Relaxed structures from a DFT study of Sn on Si's site at the Si core of the Lomer edge dislocation in SiC (F-43m)

They can include metastable forms and reference structures, such as a clean host or a free molecule. Learned potentials proposed many of the starting structures, and made any amorphous part.

The defect in the dipole's cell (C280Si279Sn), relaxed in r2SCAN:
560
Lattice="15.3561 -15.482 -1.5404 15.3562 15.482 1.5401 0 0 12.3218" pbc="T T T"
Si 15.311 -13.821 0
C 13.914 -12.653 0
C 16.965 -12.723 0
Si 15.746 -9.395 0.001
Si 18.822 -9.434 0.004
Si 12.738 -9.321 0
Si 9.729 -9.207 0
C 20.431 -8.35 0.001
C 14.277 -8.265 0.001
C 17.31 -8.299 0.003
C 8.188 -8.195 -0.001
C 11.272 -8.209 -0.001
Si 6.648 -5.164 0.005
Si 9.736 -5.176 0.009
Si 12.744 -5.08 0.004
Si 15.736 -4.99 0.001
Si 18.824 -4.948 0
Si 21.968 -4.88 0
Si 25.121 -4.881 0
C 8.202 -4.198 0.018
C 5.167 -4.072 0.012
C 11.208 -4.071 0.009
C 14.171 -3.91 0.002
C 17.219 -3.861 0.001
C 20.342 -3.791 0
C 26.747 -3.792 0
C 23.544 -3.693 0
Si 7.035 -1.043 0.041
Si 9.341 -1.042 0.007
Si 4.172 -0.676 0
Si 12.206 -0.683 0.001
Si 1.12 -0.583 0
Si 15.257 -0.586 0
Si 18.359 -0.517 0
Si 28.729 -0.516 0
Si 21.552 -0.365 0
Si 25.536 -0.365 0
C 15.065 -14.906 1.54
Si 14.073 -11.565 1.54
Si 17.121 -11.63 1.54
C 18.757 -10.556 1.54
C 15.663 -10.489 1.54
C 12.678 -10.376 1.539
Si 8.188 -7.186 1.542
Si 11.278 -7.194 1.543
Si 14.29 -7.198 1.542
Si 17.324 -7.188 1.541
Si 20.436 -7.201 1.54
Si 23.544 -7.208 1.54
C 6.64 -6.182 1.542
C 9.741 -6.188 1.545
C 12.782 -6.124 1.543
C 15.789 -6.081 1.541
C 18.868 -6.073 1.541
C 21.989 -6.035 1.54
Si 8.19 -3.18 1.547
Si 5.249 -3.02 1.544
Si 11.129 -3.022 1.543
Si 14.045 -2.824 1.541
Si 17.1 -2.759 1.54
Si 20.259 -2.667 1.54
Si 26.83 -2.667 1.54
Si 23.545 -2.538 1.54
C 9.607 -2.054 1.543
C 3.929 -1.759 1.54
C 12.449 -1.762 1.541
C 15.468 -1.672 1.541
C 18.562 -1.612 1.54
C 28.526 -1.612 1.54
C 21.773 -1.48 1.54
C 25.316 -1.481 1.54
Si 6.228 1.44 1.541
Si 10.143 1.434 1.54
Si 3.044 1.599 1.541
Si 13.33 1.596 1.54
Si 16.42 1.661 1.54
Si 19.44 1.758 1.54
Si 27.647 1.758 1.54
Si 22.255 2.086 1.54
Si 24.832 2.085 1.54
C 8.185 2.41 1.54
C 4.774 2.661 1.542
C 11.597 2.654 1.54
C 14.764 2.755 1.54
C 17.816 2.829 1.54
C 20.701 3.048 1.54
C 26.385 3.048 1.54
C 23.543 3.322 1.54
Si 6.621 5.948 1.541
Si 9.753 5.944 1.54
Si 12.903 6.039 1.541
Si 15.983 6.084 1.54
Si 18.993 6.163 1.54
Si 22.002 6.276 1.54
C 8.188 7.111 1.541
C 11.299 7.128 1.54
C 14.417 7.176 1.54
C 17.453 7.217 1.54
C 20.46 7.275 1.539
Si 18.99 10.403 1.546
Si 12.909 10.532 1.541
Si 15.997 10.493 1.54
C 14.513 11.621 1.541
C 17.564 11.575 1.54
C 6.772 -2.053 1.564
Si 15.311 -13.82 3.081
C 13.914 -12.653 3.08
C 16.965 -12.723 3.08
Si 15.747 -9.396 3.08
Si 18.823 -9.434 3.077
Si 12.74 -9.324 3.08
Si 9.73 -9.21 3.081
C 20.431 -8.35 3.079
C 14.278 -8.267 3.08
C 17.311 -8.299 3.078
C 8.188 -8.199 3.081
C 11.275 -8.215 3.08
Si 6.648 -5.166 3.081
Si 9.73 -5.17 3.081
Si 12.738 -5.076 3.081
Si 15.734 -4.989 3.081
Si 18.823 -4.948 3.08
Si 21.967 -4.88 3.081
Si 25.121 -4.88 3.081
C 8.191 -4.187 3.081
C 5.175 -4.064 3.081
C 11.2 -4.064 3.081
C 14.166 -3.908 3.081
C 17.217 -3.86 3.081
C 20.341 -3.791 3.081
C 26.747 -3.792 3.081
C 23.544 -3.693 3.081
Si 7.039 -1.038 3.08
Si 9.339 -1.041 3.081
Si 4.176 -0.677 3.081
Si 12.2 -0.679 3.081
Si 1.123 -0.583 3.081
Si 15.253 -0.584 3.081
Si 18.358 -0.516 3.081
Si 28.731 -0.516 3.08
Si 21.552 -0.365 3.081
Si 25.536 -0.365 3.081
C 5.896 0.38 3.08
C 10.481 0.375 3.081
C 2.796 0.516 3.081
C 13.579 0.513 3.08
C 16.666 0.575 3.081
C 19.763 0.673 3.081
C 27.325 0.672 3.08
C 22.725 1.069 3.081
C 24.362 1.068 3.081
Si 8.186 3.577 3.081
Si 4.903 3.766 3.081
Si 11.468 3.76 3.081
Si 14.608 3.849 3.08
Si 17.658 3.917 3.08
Si 20.609 4.1 3.08
Si 26.478 4.099 3.08
Si 23.543 4.287 3.08
C 6.595 4.785 3.081
C 9.778 4.782 3.081
C 12.971 4.92 3.081
C 16.066 4.991 3.08
C 19.053 5.107 3.08
C 22.013 5.269 3.08
C 25.074 5.269 3.08
Si 11.296 8.277 3.081
Si 14.405 8.288 3.081
Si 17.44 8.282 3.082
Si 20.456 8.293 3.082
C 9.743 9.446 3.081
C 12.863 9.406 3.081
C 15.941 9.399 3.081
C 18.948 9.357 3.084
Si 14.633 12.723 3.081
Si 17.689 12.66 3.08
C 16.265 13.811 3.081
C 15.062 -14.906 4.621
Si 14.071 -11.565 4.621
Si 17.116 -11.627 4.619
C 15.66 -10.487 4.62
C 18.748 -10.545 4.613
C 12.676 -10.375 4.621
Si 8.188 -7.186 4.62
Si 11.278 -7.194 4.618
Si 14.291 -7.199 4.619
Si 17.325 -7.19 4.619
Si 20.435 -7.202 4.62
Si 23.544 -7.208 4.621
C 6.64 -6.182 4.619
C 9.741 -6.189 4.616
C 12.783 -6.124 4.618
C 15.789 -6.082 4.62
C 18.868 -6.074 4.62
C 21.989 -6.036 4.621
Si 8.19 -3.18 4.615
Si 5.249 -3.02 4.617
Si 11.129 -3.022 4.618
Si 14.045 -2.824 4.62
Si 17.1 -2.76 4.621
Si 20.259 -2.667 4.621
Si 26.83 -2.667 4.621
Si 23.545 -2.538 4.621
C 6.772 -2.053 4.597
C 9.607 -2.054 4.618
C 3.929 -1.759 4.621
C 12.449 -1.762 4.62
C 15.468 -1.672 4.621
C 18.562 -1.612 4.621
C 28.526 -1.612 4.621
C 21.773 -1.48 4.621
C 25.316 -1.481 4.621
Si 6.228 1.44 4.62
Si 10.143 1.434 4.621
Si 3.044 1.599 4.62
Si 13.33 1.596 4.621
Si 16.42 1.661 4.621
Si 19.44 1.758 4.621
Si 27.647 1.758 4.621
Si 22.255 2.086 4.621
Si 24.832 2.085 4.621
C 8.185 2.41 4.622
C 4.774 2.661 4.62
C 11.597 2.654 4.621
C 14.764 2.756 4.621
C 17.816 2.829 4.621
C 20.701 3.048 4.621
C 26.386 3.048 4.621
C 23.543 3.322 4.621
Si 6.621 5.948 4.62
Si 9.752 5.944 4.621
Si 12.903 6.038 4.621
Si 15.982 6.082 4.621
Si 18.992 6.161 4.621
Si 22.001 6.273 4.621
C 8.187 7.111 4.62
C 11.298 7.127 4.621
C 14.416 7.176 4.621
C 17.451 7.213 4.621
C 20.459 7.272 4.621
Si 18.993 10.406 4.621
Si 12.91 10.533 4.621
Si 15.998 10.492 4.621
C 14.515 11.621 4.621
C 17.565 11.575 4.621
C 8.202 -4.199 6.144
C 5.167 -4.072 6.15
Si 7.035 -1.042 6.12
Si 4.891 3.783 6.15
Si 15.303 -13.82 6.161
C 13.909 -12.652 6.161
C 16.952 -12.718 6.159
Si 15.745 -9.396 6.16
Si 18.821 -9.435 6.159
Si 12.737 -9.321 6.161
Si 9.728 -9.207 6.162
C 20.429 -8.351 6.16
C 14.276 -8.265 6.161
C 17.31 -8.3 6.16
C 8.187 -8.194 6.162
C 11.271 -8.209 6.162
Si 6.648 -5.164 6.156
Si 9.736 -5.176 6.152
Si 12.744 -5.08 6.157
Si 15.737 -4.991 6.16
Si 18.824 -4.949 6.161
Si 21.968 -4.88 6.161
Si 25.121 -4.881 6.161
C 11.208 -4.071 6.152
C 14.171 -3.91 6.159
C 17.219 -3.861 6.16
C 20.342 -3.791 6.161
C 26.747 -3.792 6.161
C 23.544 -3.693 6.161
Si 9.341 -1.042 6.154
Si 4.172 -0.676 6.161
Si 12.206 -0.682 6.16
Si 1.12 -0.583 6.161
Si 15.257 -0.586 6.161
Si 18.359 -0.517 6.161
Si 28.729 -0.516 6.161
Si 21.552 -0.365 6.161
Si 25.536 -0.365 6.161
C 5.889 0.378 6.162
C 10.486 0.371 6.16
C 2.792 0.516 6.161
C 13.582 0.512 6.161
C 16.669 0.575 6.161
C 19.764 0.673 6.161
C 27.324 0.672 6.161
C 22.725 1.069 6.161
C 24.361 1.068 6.161
Si 8.184 3.577 6.162
Si 11.469 3.761 6.16
Si 14.61 3.849 6.161
Si 17.659 3.918 6.161
Si 20.609 4.1 6.161
Si 26.477 4.1 6.161
Si 23.543 4.287 6.161
C 6.591 4.788 6.159
C 9.778 4.782 6.162
C 12.972 4.92 6.161
C 16.067 4.991 6.161
C 19.054 5.108 6.162
C 22.013 5.269 6.162
C 25.073 5.269 6.162
Si 11.296 8.277 6.161
Si 14.405 8.288 6.161
Si 17.44 8.282 6.16
Si 20.456 8.293 6.16
C 9.742 9.445 6.161
C 12.863 9.406 6.161
C 15.941 9.398 6.161
C 18.948 9.357 6.158
Si 14.633 12.723 6.161
Si 17.689 12.66 6.161
C 16.265 13.811 6.161
C 6.771 -2.12 7.574
C 15.047 -14.906 7.701
Si 14.069 -11.564 7.701
Si 17.113 -11.628 7.701
C 15.658 -10.486 7.701
C 18.746 -10.548 7.701
C 12.675 -10.374 7.702
Si 8.188 -7.181 7.701
Si 11.275 -7.188 7.702
Si 14.289 -7.198 7.701
Si 17.325 -7.191 7.701
Si 20.435 -7.203 7.701
Si 23.543 -7.209 7.701
C 6.641 -6.173 7.702
C 9.737 -6.177 7.702
C 12.782 -6.121 7.7
C 15.789 -6.082 7.701
C 18.868 -6.074 7.701
C 21.989 -6.036 7.701
Si 8.198 -3.197 7.677
Si 5.24 -3.026 7.687
Si 11.148 -3.036 7.69
Si 14.055 -2.828 7.7
Si 17.104 -2.761 7.701
Si 20.261 -2.667 7.701
Si 26.829 -2.667 7.701
Si 23.545 -2.538 7.701
C 9.627 -2.072 7.684
C 3.926 -1.754 7.704
C 12.462 -1.767 7.699
C 15.475 -1.674 7.701
C 18.565 -1.613 7.701
C 28.524 -1.613 7.701
C 21.774 -1.481 7.701
C 25.314 -1.481 7.701
Si 10.164 1.427 7.701
Si 6.173 1.481 7.686
Si 3.025 1.604 7.699
Si 13.34 1.595 7.701
Si 16.424 1.66 7.701
Si 19.442 1.758 7.701
Si 27.644 1.758 7.701
Si 22.254 2.086 7.701
Si 24.831 2.085 7.701
C 8.174 2.417 7.705
C 4.741 2.696 7.682
C 11.604 2.655 7.701
C 14.769 2.757 7.701
C 17.819 2.83 7.701
C 20.701 3.049 7.701
C 26.383 3.048 7.701
C 23.543 3.322 7.702
Si 6.618 5.947 7.701
Si 9.752 5.944 7.702
Si 12.903 6.039 7.701
Si 15.984 6.084 7.702
Si 18.993 6.163 7.702
Si 22.002 6.275 7.702
C 8.186 7.11 7.701
C 11.299 7.128 7.701
C 14.417 7.176 7.701
C 17.453 7.217 7.702
C 20.46 7.275 7.702
Si 18.99 10.403 7.696
Si 12.909 10.532 7.701
Si 15.997 10.493 7.701
C 14.513 11.621 7.701
C 17.564 11.575 7.701
Si 15.303 -13.82 9.241
C 13.908 -12.651 9.242
C 16.952 -12.718 9.243
Si 15.745 -9.395 9.242
Si 18.821 -9.435 9.244
Si 12.737 -9.32 9.242
Si 9.728 -9.206 9.242
C 20.429 -8.351 9.242
C 14.276 -8.264 9.242
C 17.31 -8.3 9.242
C 8.187 -8.193 9.242
C 11.271 -8.208 9.242
Si 6.649 -5.155 9.242
Si 9.728 -5.161 9.242
Si 12.743 -5.078 9.241
Si 15.737 -4.991 9.241
Si 18.824 -4.949 9.241
Si 21.968 -4.88 9.241
Si 25.121 -4.881 9.241
C 8.19 -4.169 9.242
C 5.178 -4.052 9.242
C 11.206 -4.064 9.242
C 14.172 -3.91 9.241
C 17.22 -3.862 9.241
C 20.343 -3.791 9.241
C 26.747 -3.792 9.241
C 23.544 -3.693 9.241
Si 9.524 -1.09 9.242
Sn 7.145 -0.906 9.241
Si 4.135 -0.658 9.242
Si 12.253 -0.683 9.242
Si 1.105 -0.58 9.242
Si 15.271 -0.586 9.241
Si 18.364 -0.517 9.241
Si 28.723 -0.516 9.241
Si 21.553 -0.365 9.241
Si 25.534 -0.365 9.241
C 10.56 0.377 9.242
C 2.753 0.52 9.242
C 5.713 0.53 9.241
C 13.613 0.514 9.242
C 16.68 0.575 9.242
C 19.767 0.672 9.242
C 27.318 0.672 9.241
C 22.725 1.069 9.241
C 24.36 1.068 9.241
Si 8.18 3.58 9.242
Si 4.889 3.779 9.242
Si 11.47 3.761 9.242
Si 14.611 3.85 9.242
Si 17.659 3.918 9.242
Si 20.609 4.101 9.242
Si 26.476 4.1 9.242
Si 23.543 4.288 9.242
C 6.588 4.787 9.242
C 9.778 4.782 9.242
C 12.973 4.92 9.242
C 16.068 4.992 9.242
C 19.054 5.108 9.242
C 22.013 5.27 9.242
C 25.073 5.27 9.242
Si 11.296 8.277 9.242
Si 14.405 8.288 9.242
Si 17.443 8.286 9.242
Si 20.459 8.298 9.242
C 9.742 9.445 9.241
C 12.863 9.406 9.241
C 15.942 9.399 9.242
C 18.952 9.364 9.242
Si 14.631 12.722 9.241
Si 17.687 12.662 9.242
C 16.26 13.811 9.241
C 15.062 -14.907 10.782
Si 14.07 -11.564 10.782
Si 17.116 -11.627 10.784
C 15.659 -10.486 10.783
C 18.747 -10.545 10.789
C 12.675 -10.374 10.782
Si 8.188 -7.181 10.782
Si 11.275 -7.188 10.781
Si 14.29 -7.198 10.782
Si 17.325 -7.19 10.783
Si 20.435 -7.202 10.782
Si 23.544 -7.208 10.782
C 6.641 -6.173 10.782
C 9.737 -6.177 10.782
C 12.782 -6.121 10.783
C 15.789 -6.082 10.782
C 18.868 -6.074 10.782
C 21.989 -6.036 10.782
Si 8.198 -3.197 10.806
Si 5.24 -3.026 10.797
Si 11.148 -3.036 10.793
Si 14.054 -2.828 10.783
Si 17.104 -2.761 10.782
Si 20.261 -2.667 10.782
Si 26.829 -2.667 10.782
Si 23.545 -2.538 10.782
C 9.627 -2.072 10.799
C 3.926 -1.754 10.78
C 12.462 -1.766 10.784
C 15.475 -1.674 10.782
C 18.566 -1.613 10.782
C 28.524 -1.613 10.782
C 21.774 -1.481 10.782
C 25.315 -1.481 10.782
Si 10.164 1.427 10.782
Si 6.173 1.481 10.797
Si 3.025 1.604 10.784
Si 13.34 1.595 10.782
Si 16.424 1.66 10.782
Si 19.442 1.758 10.782
Si 27.644 1.758 10.781
Si 22.254 2.086 10.782
Si 24.831 2.085 10.782
C 8.174 2.417 10.778
C 4.74 2.696 10.801
C 11.604 2.655 10.782
C 14.769 2.757 10.782
C 17.819 2.83 10.782
C 20.702 3.049 10.782
C 26.383 3.048 10.782
C 23.543 3.322 10.782
Si 6.618 5.947 10.782
Si 9.752 5.944 10.781
Si 12.904 6.039 10.782
Si 15.984 6.085 10.782
Si 18.994 6.164 10.782
Si 22.002 6.276 10.782
C 8.186 7.11 10.782
C 11.299 7.128 10.782
C 14.417 7.177 10.782
C 17.454 7.217 10.782
C 20.461 7.276 10.782
Si 18.996 10.413 10.782
Si 12.909 10.533 10.782
Si 15.998 10.493 10.782
C 14.514 11.621 10.782
C 17.564 11.576 10.782
C 6.771 -2.12 10.909
C 5.889 0.379 12.321
C 10.486 0.371 12.323
C 2.792 0.516 12.322
C 13.582 0.512 12.322
C 16.669 0.575 12.322
C 19.764 0.672 12.322
C 27.324 0.672 12.322
C 22.725 1.069 12.322
C 24.361 1.068 12.322
Si 8.184 3.577 12.321
Si 4.891 3.783 12.333
Si 11.469 3.761 12.323
Si 14.61 3.85 12.322
Si 17.659 3.918 12.322
Si 20.609 4.101 12.322
Si 26.477 4.1 12.322
Si 23.543 4.288 12.322
C 6.591 4.788 12.324
C 9.778 4.782 12.322
C 12.972 4.92 12.322
C 16.068 4.992 12.322
C 19.054 5.108 12.322
C 22.013 5.27 12.322
C 25.073 5.27 12.322
Si 11.296 8.277 12.322
Si 14.405 8.288 12.322
Si 17.443 8.286 12.322
Si 20.459 8.298 12.322
C 9.743 9.445 12.322
C 12.863 9.406 12.322
C 15.942 9.399 12.322
C 18.952 9.364 12.322
Si 14.631 12.722 12.322
Si 17.687 12.662 12.321
C 16.26 13.811 12.322
